DFT results

crystal & space group & case & theory & result \\
\hline
AgInAl$_{2}$As$_{2}$S$_{2}$ & No. 115 & (001) face & r2SCAN+rVV10 & E$_{surf}$ 0.49 J/m2 \\
Ir$_{2}$Ga & No. 6 & (001) face & DFT-r2SCAN & E$_{surf}$ 1.74 J/m2 \\
Ti$_{2}$NbTc$_{2}$ & No. 166 & - & DFT-r2SCAN & heat of formation -0.43 eV per atom \\
Na$_{7}$Nb$_{2}$O$_{9}$ & No. 2 & - & DFT-r2SCAN & density ρ 3.71 g/cm^3; E$_{coh}$ per atom 4.81 eV per atom \\